Calculated properties

Formula & System & Method & Remark & Result \\
\hline
an extra V atom in amorphous TaC & relaxed from the largest voids, mean over sites & RPBE on r2SCAN geometries & the same calculation in r2SCAN missed its lab check; a learned potential made the glass; an estimate, as the glass settled further at some sites; the glass settled further at some sites; single hops understate the barrier to diffusion & solution energy at the easiest hop's saddle against bulk V 0.51 eV \\
Zn interstitial in a-Ru$_{80}$P$_{20}$ & starting positions at the largest voids, after relaxation, mean over sites & RPBE on r2SCAN geometries & not checked against measurements; a learned potential made the glass; some hops end in hardly any well & solution energy at the easiest hop's saddle against bulk Zn 1.72 eV \\
Hf interstitial in a-Ru$_{50}$Zr$_{50}$ & starting positions at the largest voids, after relaxation, mean over sites & RPBE on r2SCAN geometries & not checked against measurements; a learned potential made the glass; other atoms move most in some hops & solution energy at the easiest hop's saddle against bulk Hf 1.04 eV \\
In interstitial in a-Ru$_{72}$B$_{28}$ & starting positions at the largest voids, after relaxation, mean over sites & PBEsol on r2SCAN geometries & not checked against measurements; a learned potential made the glass; other atoms move most in some hops & solution energy at the easiest hop's saddle against bulk In 3.91 eV \\
Nb interstitial in a-Ru$_{80}$P$_{20}$ & starting positions at the largest voids, after relaxation, mean over sites & RPBE on r2SCAN geometries & not checked against measurements; a learned potential made the glass; other atoms move most in some hops & solution energy at the easiest hop's saddle against bulk Nb 1.04 eV \\
Ga interstitial in a-Ta$_{40}$W$_{35}$Si$_{25}$ & starting positions at the largest voids, after relaxation, mean over sites & PBEsol on r2SCAN geometries & the same calculation in r2SCAN missed its lab check; a learned potential made the glass; other atoms move most in some hops; some hops don't start from their lowest state; an estimate, as the glass settled further at some sites; the glass settled further at some sites; single hops understate the barrier to diffusion & solution energy at the easiest hop's saddle against bulk Ga 1.78 eV \\
Nb interstitial in a-Ru$_{46}$W$_{28}$N$_{26}$ & starting positions at the largest voids, after relaxation, mean over sites & RPBE on r2SCAN geometries & the same calculation in r2SCAN missed its lab check; a learned potential made the glass; the glass settled further at some sites; an estimate, as the glass settled further at some sites; single hops understate the barrier to diffusion & solution energy at the easiest hop's saddle against bulk Nb 0.63 eV \\
Ta interstitial in a-Ta$_4$N$_5$ & starting positions at the largest voids, after relaxation, mean over sites & PBEsol on r2SCAN geometries & the same calculation in r2SCAN missed its lab check; a learned potential made the glass; the glass settled further at some sites; an estimate, as the glass settled further at some sites; single hops understate the barrier to diffusion & solution energy at the easiest hop's saddle against bulk Ta 1.15 eV \\
Al interstitial in a-Ta$_{40}$W$_{35}$Si$_{25}$ & starting positions at the largest voids, after relaxation, mean over sites & RPBE on r2SCAN geometries & the same calculation in r2SCAN missed its lab check; a learned potential made the glass; some hops end in hardly any well; other atoms move most in some hops; some hops don't start from their lowest state; an estimate, as the glass settled further at some sites; the glass settled further at some sites; single hops understate the barrier to diffusion & solution energy at the easiest hop's saddle against bulk Al 1.82 eV \\